CuLiCl2 (R-3m), under an applied pressure of 9 GPa by r²SCAN → hole effective mass (harmonic mean over directions) 1.474 m0
Pb3La5Br (P6_3/mcm) by r²SCAN (remark: without LO-TO splitting) → highest phonon wavenumber at q = 0 (without LO–TO splitting) 161 1/cm
ordered In0.75Ga0.25N (P3m1) by SevenNet-l3i5 (machine-learned potential) → polycrystalline shear modulus in the Voigt-Reuss-Hill approximation 55.47 GPa, E_Hill 146.1 GPa, elastic stiffness c11 208.6 GPa, elastic stiffness c12 101.2 GPa, elastic stiffness c13 84.53 GPa, elastic stiffness c33 243.1 GPa
Pb2CoMnY2 (P-4m2) by GGA-PBEsol → cell volume per atom 22.2 Å3/atom
stannite HgCu2GeS4 (I-42m), (001)-plane biaxial strain: +0.75% by r²SCAN → lowest optical phonon frequency at Γ (imaginary shown as negative) 44.17 1/cm
GeSi2O6 (C222) by PW91 → calculated min. direct gap 5.012 eV
rock-salt ZnO (Fm-3m) by HSE06@PBE → calculated electronic band gap 2.63 eV [observed: ZnO (phase not stated): band gap = 3.35 eV (bulk literature value)]
W2SSe3 (P-3m1), P-3m1 order with 20% unlike pairs by WC → calculated min. direct gap 0.972 eV